First-principles data

* monoclinic lanthanum sesquisulfide [C2/m, #12], (0 1 0) surface plane, 6.3 Å thick film: HSE electron affinity 2.3 eV
* CdO [Pm-3n], (111) surface, 7.2 Å film: r²SCAN electron affinity 4.7 eV
* galena (PbS) [Fm-3m], (110) surface, 8.3 Å film: r²SCAN electron affinity 3.1 eV [experiment: PbS (Fm-3m): electron affinity = 4.6 eV (300 K)]
* L-Mg2NF, (0 0 1) surface plane, 7.5 Å thick film: r²SCAN electron affinity 1.9 eV
* monoclinic ordered In0.8Ga0.2As0.8Sb0.2 [Cm, #8], (0 1 0) surface plane, 8.6 Å thick film: r2SCAN+D3(BJ)-ATM electron affinity 3.8 eV
* Al2PSb [I-42d], (110) surface, 6.2 Å film: DFT-LDA electron affinity 5.3 eV
* rhombohedral Hf3S3Se2Te [R3, #146], freestanding sheet, layer count 2: rVV10 (remark: doubtful) electron affinity 5.0 eV
* Lu2ZrO5, (001) film, about 11 Å thick (on the ordered crystal's own axes), with Sc for the outermost Lu: vdW-DF2 electron affinity 2.1 eV
* monoclinic TaOI2 [C2/m, #12], freestanding sheet, layer count 2: HSE06+D3 electron affinity 3.8 eV
* rhombohedral CoRhF6 [R-3, #148], (11-20) surface plane, 5.0 Å thick film: HSE electron affinity 6.7 eV
* rhombohedral SrHfP2 [R3m, #160], (11-20) surface plane, 5.7 Å thick film: HISS electron affinity 3.1 eV
* Ge2SnF8, Sn_{Ge}× in a sheet, 33 atoms per supercell: GGA-PBEsol (remark: doubtful) electron affinity 3.5 eV